[HSE06] AmAgFr2I6 (Fm-3m): theoretical least direct gap = 1.20 eV
[r²SCAN+rVV10] C20H24CuN18O8 (P-1): electron density of states mass = 11 m_e, effective density of conduction states at 300 K = 9.8e+20 per cm³, distance to the next conduction band of its spin = 1.88 eV, distance to the conduction bottom of the other spin = 1.90 eV, hole density of states mass = 13 m_e, effective density of valence states at 300 K = 1.1e+21 per cm³
[r²SCAN] GaCu3Ca3 (C2/m): reflectance (450 nm) = 55 %, reflectance (550 nm) = 63 %, reflectance (633 nm) = 65 %, reflectance (650 nm) = 66 %
[r²SCAN+rVV10] Cs3Sr2Br4Cl3 (Imm2): mean Bader charge (Cs) = 0.88 e, mean Bader charge (Sr) = 1.58 e, mean Bader charge (Br) = -0.82 e, mean Bader charge (Cl) = -0.84 e